Calculated properties

We ran PET-OMAD-S (machine-learned potential) on ordered Zn₀.₅Hg₀.₅S (No. 31) (ε_biax = +0.75% in the (001) plane) and found that its lowest zone-centre optic mode frequency (negative when imaginary) is 17.92 1/cm.